{"formula": "intermetallic Ti₃Al₂₅", "sg": "R3̄m, #166", "xc": "DFT (r2SCAN)", "calculated band gap [eV]": 0.00}